Calculated properties

Calculations on the Si-Cl pair (Si_Al–Cl_O) in α-Al2O3 (charge 0, atom: Al with 5 O at 1.80 to 2.08 Å and 1 Cl at 2.12 Å, 2.1 Å from the defect) with PBEsol ΔSCF on r2SCAN geometries (remark: such values missed their lab check, which had only other elements) yield an Al 2p BE shift vs. pristine crystal of 0.11 eV.

Calculations on the N-H pair (N_i–H_i) in wurtzite AlN in No. 186 (charge 0, atom: Al with 5 N at 1.87 to 2.10 Å, 1.9 Å from the defect) with PBEsol ΔSCF on r2SCAN geometries (remark: such values missed their lab check, which had only other elements) yield an Al 2p BE shift vs. pristine crystal of 0.04 eV.